First-principles data

| Crystal | Space group | Case | Functional | Remark | Result | experiment |
|---|---|---|---|---|---|---|
| Ni7Si4 | P-6m2, #187 | - | MACE-MPA-0 (machine-learned potential) | - | V/N 11.6 Å3/atom | - |
| ordered In0.5Ga0.5Te | - | free-standing 2D crystal, 2L, θ = 180°, Te atop Ga | PBE+D4 | doubtful | EA 4.07 eV | - |
| BaNi2AsP | Cmmm | 1 + 1 superlattice | DFT-PBE | - | mean interatomic distance between arsenic and its 4 nearest neighbouring atoms 2.397 Å | - |
| ceria (CeO2) | Fm-3m, #225 | - | MACE-MPA-0+D3(BJ) (machine-learned potential) | - | formation energy -3.68 eV atom⁻¹ | formation enthalpy = -1089 kJ/mol (fluorite, 298 K) |